DFT results

crystal  symmetry  case  method  remark  computed band gap [eV]  experimental value
hexagonal Ni$_7$Hf  P$\bar{6}$m2, #187  -  LDA  -  0.0  -
orthorhombic WMg$_2$O$_5$  Cmcm, #63  -  HSE06  -  3.8  -
wurtz-kesterite CZSiS  -  uniaxial strain ε = -1.5% along [100]  revPBE0  -  3.9  unstrained Cu2ZnSiS4 (wurtz-stannite, Pmn21): band gap = 2.97 eV (300 K, indirect)
orthorhombic Cu$_3$FeZr$_4$  Pmmm, #47  -  r²SCAN  -  0.0  -
orthorhombic CoMnV$_6$  Cmmm, #65  chemically ordered, P4/mmm  HISS  -  0.0  -
tetragonal Zn$_2$CuV  P4/mmm, #123  -  N12  not the ground state  0.0  -
monoclinic Sn$_4$Ga$_3$AlS$_4$  Pm, #6  pressurized to 1.5 GPa  HSEsol  -  0.0  -
triclinic Sn$_3$Mg$_4$GeAs$_8$  P1, #1  -  LC-ωPBE  -  5.8  -
tetragonal Fe$_3$MnSe$_4$  P$\bar{4}$2m, #111  -  rev-vdW-DF2+SOC  -  0.0  -
Zn4S3Te  R3m  at 4 GPa  HSE06  -  1.3  -
orthorhombic Al$_2$PoTe$_2$  Imm2, #44  -  HSE06  -  1.2  -
monoclinic Sb$_3$Al$_2$N$_3$P$_2$  Cm, #8  -  optB88-vdW  -  0.2  -
orthorhombic Sn$_2$Pd$_3$Ni$_5$Sr$_4$Ge$_6$  Fmm2, #42  at the lattice parameters of Sr$_4$Pd$_3$Au$_5$Sn$_2$Ge$_6$  HSE06  -  0.0  -
monoclinic Sn$_2$NbSe$_2$S$_4$  C2/m, #12  ε$_{biax}$ = -0.75% in the (001) plane  HSEsol  -  0.0  -
monoclinic Sn4Ge4SeSTe6  Pm  -  PBE0  -  1.2  -
monoclinic C$_6$H$_6$IP  P2$_1$/m, #11  -  HSE06+D3  -  3.6  -
ZrS2  P63mc  +0.5% biaxial strain in the (0001) plane  DSH  -  2.1  unstrained ZrS2 (phase not stated): band gap = 1.68 eV (single crystal, 298 K, indirect, E perpendicular to c, optical transmission)
cubic GaSe (gallium(II) selenide)  F$\bar{4}$3m, #216  -  HSE06  -  0.0  GaSe (phase not stated): band gap = 2.02 eV (298 K)
TaWO5  C2/c  on the lattice of VWO5  LDA  -  0.0  -
KScIn2Br6  R3  R3 order with 60% unlike pairs  HSE06  doubtful: a label or description may not fit the structure that was computed  3.4  -
YSc2In2N5  R3m  +0.75% uniaxial strain along [0001]  r²SCAN  -  1.6  -
monoclinic C$_{14}$H$_{24}$Si$_2$  C2/m, #12  -  MVS  -  5.3  -
orthorhombic AlInAsSb  Pmmn, #59  -  PBEsol  -  0.0  -
hexagonal TaC (tantalum monocarbide)  P$\bar{6}$2m, #189  (10$\bar{1}$0) biaxial strain, ε$_∥$ = -3%, ε$_⊥$ = 0  r²SCAN  -  0.0  -